Within r²SCAN with HSE06 band edges, Y vacancy in Y2OS2 in P21/c (site 4e at 0.08 0.14 0.32) (remark: further charges may be stable) is found to have a transition level (+3/+1) above Ev of 0.47 eV, a transition level (+3/+1) below Ec of 3.11 eV, a transition level (+1/-2) above Ev of 0.93 eV, a transition level (+1/-2) below Ec of 2.65 eV, a triple acceptor level (-2/-3) above Ev of 1.09 eV and a triple acceptor level (-2/-3) below Ec of 2.49 eV.

Ti on Hf's site next to Y on Hf's site in HfZrO4 in Pc (an ordered alloy) was studied in DFT (r2SCAN), where its acceptor ionization energy (0/-1) equals 0.13 eV, its double acceptor level (-1/-2) above Ev equals 3.52 eV and its triple acceptor level (-2/-3) above Ev equals 4.40 eV.

A Va_Li center in LiAsSe2 in Cc was studied in hybrid DFT (HSE06) (remark: further charges may be stable), where its donor level (+1/0) above Ev equals 0.22 eV, its donor ionization energy (+1/0) equals 1.07 eV, its acceptor ionization energy (0/-1) equals 0.31 eV and its acceptor level (0/-1) below Ec equals 0.98 eV.

Within r²SCAN+rVV10 with HSE06 band edges, V on W's site in WSeS in P-3m1 is found to have an acceptor ionization energy (0/-1) of 0.10 eV and an acceptor level (0/-1) below Ec of 1.29 eV.

A N_O center in CaBi2Ta2O9 (calcium bismuth tantalate) in Cmc21 (Wyckoff site 8b, x = 0.09, y = 0.45, z = 0.15) was studied in DD-RSH-CAM, where its triple donor level (+3/+2) above Ev equals 0.71 eV and its triple donor level (+3/+2) below Ec equals 4.29 eV.

A Va_Rh center in Hf2RhIrAs2 in Pm (1a site at (0.19, 0, 0.56)) was studied in r²SCAN with HSE06 band edges, where its donor level (+1/0) above Ev equals 0.56 eV and its donor ionization energy (+1/0) equals 0.00 eV.

Within PBE0, W_Hf–Va_Hf in monoclinic hafnium oxide (remark: W_Hf–v_Hf(-4) may not be converged; W_Hf–v_Hf can rearrange into a lower defect) is found to have a transition level (-3/-4) above Ev of 5.03 eV.

An In_Sn center in Al2Sn(BO3)2F2 in I41/amd was studied in r²SCAN with HSE06 band edges, where its donor level (+1/0) above Ev equals 0.67 eV, its donor ionization energy (+1/0) equals 4.67 eV, its acceptor ionization energy (0/-1) equals 2.42 eV and its acceptor level (0/-1) below Ec equals 2.91 eV.

A Li_Mg center in MgSn2O3 in Pnma was studied in hybrid DFT (HSE06), where its acceptor ionization energy (0/-1) equals 0.04 eV and its acceptor level (0/-1) below Ec equals 1.59 eV.

A Se_Te center in pyrite-type magnesium ditelluride in Pa-3 was studied in r²SCAN+rVV10 with HSE06 band edges, where its acceptor ionization energy (0/-1) equals 1.53 eV and its acceptor level (0/-1) below Ec equals 0.28 eV.

Within DD-RSH-CAM, a Li_Be center in Zn3BeTe4 in P-43m is found to have an acceptor ionization energy (0/-1) of 0.10 eV and an acceptor level (0/-1) below Ec of 3.06 eV.

Within hybrid DFT (HSE06), interstitial H in Sr5Ge2N6 in C2/c is found to have a transition level (+1/-1) above Ev of 2.12 eV and a transition level (+1/-1) below Ec of 0.39 eV.